Computed values

The (Se_As + V_Ga) complex in zinc-blende gallium monoarsenide (F-43m, No. 216) (charge 0, spin 1, about Cs symmetry, nucleus: As with 4 Ga at 2.45 to 2.48 Å, 4.09 Å from the atom with the most spin, mean of 2 alike) was studied in r²SCAN on HSE06 geometries (remark: the ground state is unsure; the isotropic part lacks core polarization; in a test radical the isotropic part was over 25% off the all-electron value), where its isotropic part of the ⁷⁵As hyperfine interaction equals 15.5 MHz and its axial component T of the As-75 hyperfine tensor (A∥ = a_iso + 2T) equals 8.53 MHz.
The (As_Si + Sn_Si) complex in α-quartz silicon(IV) oxide (P3_221, No. 154) (charge 0, spin 1/2, about C1 symmetry, nucleus: As with 4 O at 1.74 to 1.83 Å, part of the defect and with the most spin) was studied in DD-PBE0 on HSE06 geometries (remark: this charge is never the stable one; the isotropic part lacks core polarization), where its isotropic part of the ⁷⁵As hyperfine interaction equals 4292 MHz and its axial component T of the As-75 hyperfine tensor (A∥ = a_iso + 2T) equals 110 MHz.
As on Si's site next to Be on Si's site in 4H-SiC (P63mc) (4H polytype, charge 0, spin 1/2, on the hexagonal site of Si and the quasi-cubic site of Si, about C1 symmetry, nucleus: As with 4 C at 1.89 to 1.94 Å, part of the defect, 4.51 Å from the atom with the most spin) was studied in DD-PBE0 on HSE06 geometries (remark: the isotropic part lacks core polarization), where its isotropic part of the ⁷⁵As hyperfine interaction equals 0.35 MHz and its axial component T of the As-75 hyperfine tensor (A∥ = a_iso + 2T) equals 1.33 MHz.
Within r²SCAN on HSE06 geometries, As on Ge's site next to As on Ge's site in rutile GeO2 (P42/mnm) (charge +1, spin 1/2, about C2v symmetry, nucleus: As with 6 O at 1.81 to 1.87 Å, part of the defect, 2.95 Å from the atom with the most spin) (remark: this charge is never the stable one; the isotropic part lacks core polarization; in a test radical the isotropic part was over 25% off the all-electron value) is found to have an isotropic part of the ⁷⁵As hyperfine interaction of 497 MHz and an axial component T of the As-75 hyperfine tensor (A∥ = a_iso + 2T) of 0.76 MHz.